Simulation summary

Within r²SCAN+rVV10 shifted to the HSE06 gap, Li2Sr2UTe5 (space group C2/m) is found to have a refractive index at 589 nm (at 28° from c) of 2.80, a refractive index at 589 nm (along b) of 3.08 and a refractive index at 589 nm (at 58° from a) of 3.63.

C11H10ClN3O (space group P-1, triclinic) was studied in r²SCAN+rVV10 shifted to the HSE06 gap, where its refractive index at 589 nm (at 48° from a) equals 1.57, its refractive index at 589 nm (at 22° from b) equals 1.86 and its refractive index at 589 nm (at 46° from a) equals 2.08.

the rubidium calcium protactinium sulfide Rb3Ca2PaS6 (space group C2/m, monoclinic) was studied in r²SCAN+rVV10 shifted to the HSE06 gap, where its refractive index at 589 nm (perpendicular to the ab plane) equals 2.11, its refractive index at 589 nm (along b) equals 2.18 and its refractive index at 589 nm (along a) equals 2.18.

Within r²SCAN+rVV10 shifted to the HSE06 gap, the rubidium bismuth uranium sulfide Rb3Bi3US8 (space group R-3m, rhombohedral) is found to have a refractive index at 589 nm (across c) of 2.61 and a refractive index at 589 nm (along c) of 2.34.